First-principles data

La<sub>3</sub>BiO<sub>3</sub> (space group C2/m), O-site S (site 3 of 3), 8.33% S-doped | HSE | a: 13.91 Å | cell length b: 4.181 Å | c-axis length: 12.70 Å | average distance from the impurity site to the 4 nearest atoms: 2.826 Å | ΔV/V (per-atom volumes): 3.046 %
Hf<sub>2</sub>SnS<sub>4</sub>Se<sub>2</sub> (space group Cm) | r2SCAN+D3(BJ) | E<sub>form</sub>: -1.33 eV per atom
Mn4Al13Si4 (space group I-4m2), Cu substituting for Mn, 1 in 8 | r²SCAN (remark: doubtful: the cells may be in different spin or electronic states, so their differences needn't come from the stated change) | a: 7.633 Å | c-axis length: 10.78 Å | ΔV/V (per-atom volumes): 1.830 %
VMn<sub>3</sub>Te<sub>8</sub>, neutral vanadium-on-Te antisite (next to 3 Mn) in a sheet, cell size N<sub>atoms</sub> = 36 | HSE (remark: doubtful: the moment doesn't fit the electron count, so bands are partly filled on this k-mesh) | calculated HOMO-LUMO gap: 0.000 eV | cell spin magnetic moment: 37.43 μ_B | maximum local spin moment: 4.148 μ_B
LuY<sub>2</sub>Co<sub>9</sub> (space group R-3m) | PBEsol+DMFT | largest paramagnetic-state d-shell local moment at long times: 0.729 μ_B | max. d-shell μ<sub>inst</sub>: 1.579 μ_B | quasi-particle mass in units of the bare band mass: 1.942
YbNiC<sub>2</sub> (space group Amm2), neutral vacant Yb site, cell size N<sub>atoms</sub> = 32 | r²SCAN (remark: 4f moments left out) | mean density of states in a window of roughly ±0.4 eV centred on E<sub>F</sub>: 0.322 states/eV per atom | cell spin magnetic moment: 0.001 μ_B | maximum local spin moment: 0.000 μ_B
β-Ge<sub>3</sub>N<sub>4</sub>, Ge-site Ni, 4.17% Ni-doped | MS-B86bl | calculated max. energy gap near E<sub>F</sub>: 0.736 eV | calculated HOMO-LUMO gap: 0.262 eV
Y<sub>4</sub>AsSe<sub>3</sub> (space group I4/mmm), Se-site S (site 1 of 2), 1 in every 12 substituted | SOGGA11 | mean density of states in a window of roughly ±0.4 eV centred on E<sub>F</sub>: 0.418 states/eV per atom
LaTlSeTe (space group R3m), (11-20) surface, 4.5 Å film | r²SCAN | surface formation energy: 0.42 J/m2
Mg<sub>2</sub>HgZn<sub>5</sub>S<sub>8</sub> (space group P3m1), S-site Sb (site 3 of 8), 1 in every 24 substituted | rMS-RPBEl (remark: doubtful: the moment doesn't fit the electron count, so bands are partly filled on this k-mesh) | cell spin magnetic moment: 0.740 μ_B | maximum local spin moment: 0.172 μ_B
Sc2PtPd, (110) film, about 9 Å thick, with Ru for the outermost Pd | mBEEF (remark: doubtful) | mean density of states in a window of roughly ±0.2 eV centred on E<sub>F</sub>: 0.577 states/eV per atom
V4AuSiC2 (space group P-6m2), neutral V-on-Au antisite, 32-atom cell, from the pure elements | HSE (remark: doubtful: it includes the strain energy of another functional's geometry) | formation energy E<sub>f</sub>: 0.33 eV
InSiTe<sub>3</sub> (space group P-31m) | mBJ | calculated max. energy gap near E<sub>F</sub>: 0.889 eV | calculated HOMO-LUMO gap: 0.889 eV
ScSe<sub>2</sub> (space group P-1), nanosheet, 1L | HISS+SOC | calculated band gap E<sub>g</sub>: 2.97 eV
Ag<sub>2</sub>SiS<sub>3</sub> (space group Cmc2<sub>1</sub>) | DFT-LDA | mean atomic volume: 19.9 Å³/atom
Mn<sub>2</sub>ZnC(11-20) surface (space group R-3m), 4.2 Å thick film | GGA-PBEsol | surface formation energy: 2.46 J/m2
Ta<sub>4</sub>Se<sub>9</sub>S<sub>3</sub> (space group Pm) | r2SCAN+D3(BJ) | mean density of states in a window of roughly ±0.4 eV centred on E<sub>F</sub>: 0.187 states/eV per atom | enthalpy of mixing ΔH<sub>mix</sub> from the P21/m end members TaSe<sub>3</sub> and TaS<sub>3</sub>: 6.733 meV per atom
Pt<sub>7</sub>Cu<sub>2</sub> (space group P-31m), Cu-site Ni, 1 in every 6 substituted | r²SCAN (remark: doubtful) | substitutional energy: 0.09 eV
Pt<sub>3</sub>Ni(110) surface (space group Pmmm), 8.8 Å thick film | HSE12 (remark: doubtful: it includes the strain energy of another functional's geometry) | surface formation energy: 1.36 J/m2
Mg<sub>2</sub>Y<sub>3</sub>Ag (space group P4/mmm) | GGA-PBEsol | lowest zone-center optical phonon frequency (negative if imaginary): 73.95 cm⁻¹
Ga<sub>5</sub>AlP<sub>4</sub>As<sub>2</sub>(010) surface (space group Cm), 17.5 Å thick film | HSE | calculated direct band gap: 2.094 eV
stannite Cu<sub>2</sub>ZnSnS<sub>4</sub> | r²SCAN | polycrystalline shear modulus in the Voigt-Reuss-Hill approximation: 31.64 GPa | Young's modulus (Voigt–Reuss–Hill average): 83.46 GPa | c<sub>11</sub>: 102.0 GPa | c<sub>12</sub>: 66.00 GPa | c<sub>13</sub>: 63.40 GPa | c<sub>33</sub>: 102.6 GPa
Sr<sub>3</sub>CaO<sub>4</sub> (space group Pm-3m), O-site As (next to 2 Ca and 4 Sr), 1 in every 16 substituted | GGA-PBEsol | cell spin magnetic moment: 1 μ_B | maximum local spin moment: 0.484 μ_B
SrLaPSe (space group R3m) | GGA-PBEsol | a: 4.308 Å | c-axis length: 21.22 Å